Calculated properties

Lu2NiPd (P4/mmm, #123) was studied in r2SCAN meta-GGA, where its mean atomic volume equals 18.7 Å³/atom.

Within r²SCAN+rVV10, Cs2NaCrCl6 (Fm-3m, #225) is found to have a site magnetic moment (max.) of 2.70 μB, a magnetisation μ0M of 0.00 T and a min(E_non-FM) − EFM of -1 meV per magnetic atom.